First-principles data

formula, space group, functional, colour CIELAB (L*), colour CIELAB (a*), colour CIELAB (b*), colour CIELAB (C*)
ZnCu2Pd3, "P4/mmm, no. 123", DFT (r2SCAN), 83, 0.00, 6, 6
Zn7Mo, "Fm-3m, no. 225", DFT (r2SCAN), 76, -1, -8, 8
Pd2TiSc, "Fm-3m, no. 225", DFT (r2SCAN), 71, 23, 21, 32
TiSb2, I4/mcm, DFT (r2SCAN), 79, 3, 0.00, 3
ZrIr4Ga3, P4/mmm, DFT (r2SCAN), 75, 1, 0.00, 1
ZnRu2Hf, "P4/mmm, no. 123", DFT (r2SCAN), 66, 4, -10, 11
AgPtSr4, "P4/mmm, no. 123", DFT (r2SCAN), 91, -10, 16, 19
CuNi7, "Fm-3m, no. 225", DFT (r2SCAN), 85, 1, -1, 1
In3NiSr, "I4mm, no. 107", DFT (r2SCAN), 77, 7, -6, 9
La8GeTe4S3, "R-3m, no. 166", r2SCAN+rVV10, 54, 0.00, -6, 6
Ga3Pt4Y2, "Cmce, no. 64", DFT (r2SCAN), 77, 0.00, 7, 7
Bi2Pd5Sb2, "C2/m, no. 12", DFT (r2SCAN), 82, 1, 3, 4
Hf5Ga2N3, "R-3m, no. 166", DFT (r2SCAN), 81, -3, 2, 4
Ru5Sc6Si, "Cmmm, no. 65", DFT (r2SCAN), 73, 1, 4, 5
Mg5Cu, C2/m, DFT (r2SCAN), 95, 0.00, 0.00, 0.00
In3AgZr4, "I4/mmm, no. 139", DFT (r2SCAN), 73, 1, -1, 1
Ga3Zn6Ag2, "P-1, no. 2", DFT (r2SCAN), 91, 1, 1, 1
YFeAl2, Cmcm, DFT (r2SCAN), 78, -1, 0.00, 1
InTi2B2, "Cmmm, no. 65", DFT (r2SCAN), 74, 2, 0.00, 2
Ru2LaAsN, "Cmcm, no. 63", DFT (r2SCAN), 78, 0.00, 4, 4
AlPd2Sr2, "C2/c, no. 15", DFT (r2SCAN), 83, -3, 12, 12
Pt2Ba3Sb3, "Cmcm, no. 63", r2SCAN+rVV10, 66, -2, -6, 6
Zn3Pt2NiHf3, "P-62m, no. 189", DFT (r2SCAN), 80, -1, 3, 4
Pt2Co, "P-3m1, no. 164", DFT (r2SCAN), 87, -2, 5, 5
Pt2PdSrGe2, "P-3m1, no. 164", DFT (r2SCAN), 81, -3, 11, 11
Al4Ag2La, "Cmmm, no. 65", DFT (r2SCAN), 84, 2, -1, 3
Pt3La2P, "Fmmm, no. 69", DFT (r2SCAN), 74, 6, 2, 6
SrMg3, Fm-3m, DFT (r2SCAN), 86, 1, -2, 2
GaSc4O, "Cmcm, no. 63", DFT (r2SCAN), 76, 1, 3, 3
GaLa3, "P21/m, no. 11", DFT (r2SCAN), 85, -1, 0.00, 1
Ru2TaMg, "Fm-3m, no. 225", DFT (r2SCAN), 75, 3, 1, 3
Ga3Cu4PdSr2, "P-4m2, no. 115", DFT (r2SCAN), 83, -1, 3, 3